Simulation summary

Within transition-state theory on r2SCAN+rVV10 (no better than guessing on published processes), the initial uptake of tricarbonyl(trimethylenemethane)ruthenium after the inhibitor bis(dimethylamino)dimethylsilane (100 Pa; a full layer wherever it stays) on Pt(111) (bare) versus SiOCH, represented by methylated amorphous SiO2 with 2.8 Si–CH3 and 1.4 OH per nm² (precursor partial pressure 10 Pa) (remark: this method missed its lab check on sticking probabilities; first steps on ideal surfaces, not a film's selectivity; one patch of a glass that a learned potential made; the limits are for a further step that takes 1 s or no time; the slab may have a lower form; this approach missed its lab check on selectivity; uptake on Pt(111) may be too high; uptake on SiOCH may be too high) is found to have a lower bound on the orders of magnitude by which uptake is faster on Pt(111) than on SiOCH at 150 °C of 20.5 and an upper bound of log_10(r_Pt(111)/r_SiOCH), r = uptake rate, at 150 °C of 21.8.

a free pair of neutral ruthenium and tellurium atoms (spin-polarized (unrestricted), lowest state found) was studied in scalar-relativistic r2SCAN, where its number of unpaired electrons (nα − nβ) at r = 1.4 Å equals 0.00, its number of unpaired electrons (nα − nβ) at r = 1.5 Å equals 0.00, its number of unpaired electrons (nα − nβ) at r = 1.6 Å equals 0.00, its number of unpaired electrons (nα − nβ) at r = 1.8 Å equals 2, its number of unpaired electrons (nα − nβ) at r = 2 Å equals 4 and its number of unpaired electrons (nα − nβ) at r = 2.2 Å equals 4.

Within r2SCAN+rVV10, SrHfO3 with the perovskite structure (space group 62 (Pnma), zero applied stress, pseudo-cubic basis with c ≥ b ≥ a) (remark: this method missed its lab check) is found to have a frequency of the a-polarised soft phonon of 132 cm⁻¹, a b-axis soft-mode frequency of 135 cm⁻¹, an ω_soft (E ∥ c) of 135 cm⁻¹, a soft-mode share of the a-axis lattice permittivity of 0.24, a fraction of the b-axis ionic permittivity due to the soft mode of 0.12 and a soft-mode fraction of the ionic dielectric tensor component ε_ion,cc of 0.12.

Tungsten replacing gallium (W_Ga) in gallium arsenide (defect density 1e20 cm-3, +1 charge state, 2 unpaired spins, electron-phonon scattering not included) was studied in r2SCAN + T-matrix and Boltzmann transport (remark: this method missed its lab check on dopants that give free carriers; the defect's scattering is probably a little low; leaves out scattering by the defect's spin or reorientation), where its lattice thermal conductivity at 300 K with defect scattering from force-constant changes only equals 33.7 W/m-K.

the fragmentation pathway [Zr(O)H]⁺ → ZrH + [O]⁺ (gas phase) was studied in ωB97M-V//ωB97X-D3(BJ) (remark: not checked against measurements; a ground state's spin is unsure), where its dissociation energy (T = 0 K) equals 14.72 eV.

Within PBEsol, diffusion of the interstitial H along the (011) twin boundary in MnP-type NiSi (remark: not checked against measurements) is found to have an Em along [100] of 0.54 eV, an Em along [01-1] of 0.54 eV, an excess migration barrier over bulk for the easiest direction of 0.21 eV and a migration barrier in the easiest direction minus the bulk's, plus the segregation energy of 0.09 eV.

Within PBEsol, interstitial calcium (Ca_i) diffusion in α-quartz silica [P3221] (path: the lowest for long-range travel along one line, charge +2) (remark: not checked against measurements) is found to have a lowest eigenvalue of the saddle-point elastic dipole tensor relative to the orientation-averaged ground state (positive for lattice expansion) of -2.8 eV, a middle principal value of the elastic dipole difference between the transition state and the orientational average of the ground state, positive for expansion of -0.6 eV and a max. principal value of the migration dipole tensor, transition state minus orientational average of the ground state (> 0 for expansion) of 4.0 eV.

one oxygen atom introduced into the amorphous Ta50C25N25 structure (one cell, deepest site, neighbors: Ta (2.06 Å), Ta (2.07 Å), Ta (2.20 Å), Ta (2.29 Å), ZPE excluded) was studied in RPBE on rescaled r2SCAN geometries (remark: not checked against measurements; a learned potential made the glass), where its solution energy per atom at the energetically most favourable site, relative to spin-triplet O2(g) equals -3.16 eV.

Within LAK + Boltzmann transport with a constant relaxation time, LaRe2Si2 [Imma] (r2SCAN structure, axes a < b < c) (remark: the same calculation in r2SCAN missed its lab check on Hall coefficients for a constant mean free path; a component's sign depends on the scattering that is assumed; so anisotropic that a polycrystal's value can lie far from the mean) is found to have an ordinary RH (B ∥ a, B → 0, 295 K) of -5.69 ×10⁻¹⁰ m³/C, an initial slope dρ_H/dB of the ordinary Hall resistivity for B ∥ b at 295 K (negative if electron-like) of -1.80 ×10⁻¹⁰ m³/C, a weak-field ordinary Hall constant at 295 K for a c-axis field (positive if hole-like) of 1.92 ×10⁻¹⁰ m³/C and an ordinary RH at 295 K (low-field limit, directional average, negative if electron-like) of -1.85 ×10⁻¹⁰ m³/C.

intralayer H interstitial in free-standing monolayer 2H-WSe2 was studied in rev-vdW-DF2, where its stable charge state at midgap Fermi level equals 1 e.

An O atom (neighbours Zn at 2.05 Å (which has 4 O), In at 2.07 Å (6 O), In at 2.12 Å (6 O)) in amorphous In-Ga-Zn-O (In:Ga:Zn = 4:1:1) (quenched structure 4, no defects, broadening of 1 eV, energy axis shifted so the ZnO peak matches experiment) was studied in LAK with a full core hole on r2SCAN geometries (remark: such values missed their lab check; a learned potential made the glass), where its oxygen K-edge XAS onset (0.25 Mb cross-section threshold) equals 531.44 eV, its absorption-weighted mean photon energy ⟨E⟩ at the O K edge from 528 to 548 eV equals 538.11 eV, its position of the 1st of 3 absorption peaks at the O K edge equals 533.1 eV, its energy of the 2nd of 3 maxima in the oxygen K-edge X-ray absorption spectrum equals 538.1 eV and its energy position of peak 3 of 3 in the O K-edge absorption spectrum equals 542.0 eV.

The etch step CF4(g) → CF3 (on 1 Si) + F (on 1 Si) (CF4 breaking its C-F bond) on clean Si(100)-p(2×2) with buckled dimers (lateral cell area of 1.18 nm²) was studied in transition-state theory on RPBE//r2SCAN+rVV10 (remark: not checked against measurements; a lower path may exist), where its lg(r/s⁻¹) per free surface site at 25 °C, starting from the gas at a pressure of 1 Torr equals -20.6, its lg(r/s⁻¹) per free surface site at 250 °C, starting from the gas at a pressure of 1 Torr equals -10.4 and its lg(r/s⁻¹) per free surface site at 600 °C, starting from the gas at a pressure of 1 Torr equals -4.8.

Within HSE06 on r2SCAN geometries, an O atom (bonded to 1 Ga and 2 Zn at 1.81 to 1.96 Å) in a-GaZnO (Ga:Zn = 1:5) (non-defective cell, melt-quench realization 1) (remark: such values missed their lab check; a learned potential made the glass; the sign means little, as η is near 1) is found to have a ¹⁷O QCC (C_Q) of -4.82 MHz.

Within ωB97X-D3(BJ), gaseous As(NCO)3⁻ (doublet, anion of: tris(isocyanato)arsine) is found to have a vibrational zero-point energy of 1.050 eV.

polar o-ZrO2 co-doped on the cation sublattice with Mg (3.12%) and Mo (3.12%) (σ = 0, single SQS configuration, Zr30MgMoO64) was studied in HSE06 (remark: not checked against measurements), where its bulk modulus K (VRH) equals 167 GPa and its G_VRH equals 93 GPa.

Ir(Me-amd)(CO)2 adsorbed on Al/Ir-terminated IrAl(110) (Me-amd: N,N'-dimethylacetamidinate) was studied in rev-vdW-DF2, where its carbon–carbon bond length in the adsorbate equals 1.50 Å, its Ir-N bond length of the adsorbed species equals 2.25 Å, its r_max(Ir–C), adsorbate-internal bonds equals 2.06 Å and its r_max(C–O), adsorbate-internal bonds equals 1.19 Å.

Si-substituted wurtzite Al0.67Sc0.33N (cation-site fraction 18.8%) with compensating cation vacancies (cation-site fraction 6.25%) (σ = 0, single SQS configuration, Al20Sc16Si9N48) was studied in r2SCAN+rVV10 (remark: this method missed its lab check), where its optical dielectric constant normal to the c-axis equals 5.08 and its out-of-plane optical dielectric constant (parallel to c) equals 5.24.

The reaction [C4H7O2]* + Hf(NMe2)4 → NMe2* + [C4H7O2]Hf(NMe2)3* (Hf(NMe2)4 = tetrakis(dimethylamido)hafnium) at a full inhibitor layer of butanoic acid (bound by nPrCOOH → C4H7O2* + ½ H2; 6.3 per nm²) on clean Ru(0001) (1.57 nm² slab cell, gas phase at 10 Pa) was studied in transition-state theory on r2SCAN+rVV10 (remark: not checked against measurements; a surface atom is drawn up, over an unknown barrier; from a constrained structure, not a true saddle; the final products' energy is unknown; with estimated vibrations), where its log10 of net reaction events per site per second at 150 °C, disregarding competing reactions equals -107.0, its log10 of net reaction events per site per second at 250 °C, disregarding competing reactions equals -87.8 and its log10 of net reaction events per site per second at 350 °C, disregarding competing reactions equals -74.8.

Within RPBE//rev-vdW-DF2, the reaction MoCp(CO)2(NO)* → Mo(CO)2(NO)* + (Cp)* on Mo(110) precovered with 1.1 (Cp) per nm² (simulation cell of 1.75 nm² in the surface plane) (remark: DFT didn't follow the whole path; the clean surface's value is doubtful) is found to have a transition-state energy relative to that on the clean surface, both referenced to the gas phase of 0.21 eV.

Within harmonic transition-state theory on rev-vdW-DF2, the reaction SiHN(CH3)2* → SiN(CH3)2* + H* on Si-terminated MnP-type RhSi(011) (axes b < a < c) (remark: this method missed its lab check on barriers) is found to have a log10 of the rate constant of the forward reaction in s⁻¹ at 200 °C of 6.7, a log10 of the rate constant of the forward reaction in s⁻¹ at 300 °C of 8.1, a log10 of the rate constant of the forward reaction in s⁻¹ at 400 °C of 9.0 and a common logarithm of the rate constant of the back reaction in s⁻¹ per site, at 300 °C and unit coverages of 11.0.

wurtzite-structure AlN containing 8.33 at.% magnesium and 4.17 at.% tantalum relative to total cations (σ = 0, single SQS configuration, Al42Mg4Ta2N48) was studied in r2SCAN+rVV10, where its ECN(Al) equals 4.0, its average bond length of Al equals 1.892 Å, its ECN(Mg) equals 4.0, its average bond length of Mg equals 2.038 Å, its ECN(Ta) equals 3.9 and its average bond length of Ta equals 1.936 Å.

Within HSE06, silver replacing zinc (Ag_Zn) in zinc oxide (charge +1, spin 1, about Cs symmetry, nucleus: O with 4 Zn at 1.95 to 1.98 Å, 5.1 Å from the atom with the most spin, mean of 2 alike) is found to have a smallest-magnitude principal value of the ¹⁷O hyperfine tensor of 0.64 MHz, a ¹⁷O principal hyperfine coupling constant (middle by magnitude) of 0.68 MHz, a principal component of A(¹⁷O) with the largest absolute value of -4.56 MHz and a core-polarisation term of the isotropic ¹⁷O HFCC of 1.45 MHz.

An interstitial potassium atom (K_i) in monoclinic zirconia [P21/c] was studied in HSE06 (remark: a lower state may be missing; the carriers may be the host's own; the host's gap may be too narrow; this method missed its lab check), where its donor level (0/+) above Ev equals 4.85 eV and its donor level (0/+) below Ec equals 0.41 eV.

Within binary-encounter-Bethe (BEB) theory on Hartree-Fock orbitals with an ωB97M-V threshold, gaseous NFBr2 (name: dibromofluoroamine) (remark: not checked against measurements) is found to have a Maxwell-averaged electron ionisation rate coefficient ⟨σv⟩ at Te = 2 eV of 2e-16 m³/s, a Maxwell-averaged electron ionisation rate coefficient ⟨σv⟩ at Te = 3 eV of 1.8e-15 m³/s, a Maxwell-averaged electron ionisation rate coefficient ⟨σv⟩ at Te = 5 eV of 1.3e-14 m³/s and a Maxwell-averaged electron ionisation rate coefficient ⟨σv⟩ at Te = 10 eV of 6.6e-14 m³/s.

Within r2SCAN+rVV10, a wurtzite-type GaN(0001) capacitor with N-terminated NbN(111) electrodes at zero bias (single-domain film of 8 cation layers, sharp interfaces, rocksalt NbN electrodes strained to the film lattice) (remark: not checked against measurements) is found to have an Ez in the film (+z along the out-of-plane polarization) of -2.4 MV/cm.

Within rev-vdW-DF2, AlH3(N(CH3)3) adsorbed on Al/Ni-terminated NiAl(110) precovered with 2.4 acac per nm² (1.64 nm² cell, acac: acetylacetonate) (remark: this method missed its lab check on clean surfaces) is found to have an adsorbate binding energy (negative = attractive) of -1.79 eV.

The hydrogen-germanium pair (H_i–Ge_Ga) in gallium nitride (ground-state configuration in each charge state) was studied in DD-r2SCAN (remark: not checked against measurements), where its P_min (q = 0), lowest principal value of the elastic dipole tensor Pij (P > 0 for expansion) equals -0.2 eV, its second-largest principal component of the elastic dipole tensor for charge state 0 (positive if the defect expands the lattice) equals 2.4 eV and its elastic dipole tensor, max. principal value (q = 0, > 0 for expansion) equals 4.9 eV.

Within binary-encounter-Bethe (BEB) theory on Hartree-Fock orbitals with an ωB97M-V threshold, gaseous WH2F4 (name: tetrafluorodihydridotungsten) (remark: not checked against measurements; Hartree-Fock's electronic state may differ from DFT's) is found to have an electron-impact TICS at 100 eV of 7.96 Å², an electron-impact TICS at 200 eV of 7.35 Å², an electron-impact TICS at 500 eV of 4.88 Å² and an electron-impact TICS at 1000 eV of 3.12 Å².

Within r2SCAN+rVV10, a surface F atom (bonded to Al; 0.1 Å below the adsorbate-free surface's top heavy atom; one of 2 alike) beside reacted HCl (split into Cl (on Al) and H (on F)) on AlN(0001), with three F for every four top Al atoms (coverage 1.00 per nm²) (remark: the slab has an unscreened polarization field; other products may be lower) is found to have a bond distance R(F–Al) of 1.66 Å.

An interstitial titanium atom (Ti_i) in gallium antimonide was studied in DD-RSH-CAM, where its nearest-neighbour Ti–Ga distance, charge state +2 equals 2.78 Å and its nearest-neighbour Ti–Ga distance, charge state +1 equals 2.72 Å.

gaseous NbCl3 (name: niobium trichloride) was studied in PBE0-D3(BJ)//ωB97X-D3(BJ) (remark: the singlet is spin-contaminated, so the true gap may differ much), where its ΔE_elec(singlet − triplet) equals 0.23 eV.

Within ωB97M-V/SMD//B3LYP-D4, INT2 for Si–Ge bond cleavage in SiF3-GeH3 (SiGe cluster model) by aqueous HF2⁻ (3 further explicit waters, etchant at 1 mol/L, associative path; at this point: adduct) is found to have a Wiberg bond order between the central Si and the leaving Ge of 0.76, a q_IAO(central Si) of 1.75 e and an IAO charge on the leaving Ge of 0.01 e.